Simulation summary

Ca2NiAgC (P4/mmm), N substituting for C, 1 in 6
functional: r2SCAN+SOC
DOS within ~0.4 eV of E_F: 0.380 states/eV per atom

monoclinic molybdenum silicide Mo5Si3 (C2/c), Hf at the Mo position (Hf_Mo) (15-fold site), sublattice concentration 1/20
functional: GGA-PBEsol
DOS within ~0.4 eV of E_F: 0.603 states/eV per atom

triclinic barium bismuth oxide BaBiO3 (P-1), Sb at the Bi position (Sb_Bi) (site 2 of 2), sublattice concentration 1/6
functional: HSE
DOS within ~0.4 eV of E_F: 0.001 states/eV per atom

tetragonal Ba-Al-Sn compound BaAl2Sn2 (I4/mmm), neutral Al vacancy (V_Al), 25 atoms per supercell
functional: GGA-PBEsol
DOS within ~0.4 eV of E_F: 0.429 states/eV per atom

rhombohedral gold tin antimonide Au2SnSb2 (R-3m), neutral Au vacancy (V_Au), 35 atoms per supercell
functional: HSE
DOS within ~0.4 eV of E_F: 0.416 states/eV per atom

rhombohedral Sr-Ir-Zn-Sn compound SrIrZnSn (R3m)
functional: GGA-PBEsol
DOS within ~0.4 eV of E_F: 0.452 states/eV per atom

tetragonal Sc-Cu-Sn compound ScCu5Sn2 (P4/mmm), Y at the Sc position (Y_Sc), sublattice concentration 1/4
functional: HSE
DOS within ~0.4 eV of E_F: 0.247 states/eV per atom

hexagonal Mo3NbS2Se6 (P-6m2), As at the Se position (As_Se) (site 3 of 3), sublattice concentration 1/18
functional: HSE06+D3(BJ)
DOS within ~0.4 eV of E_F: 0.259 states/eV per atom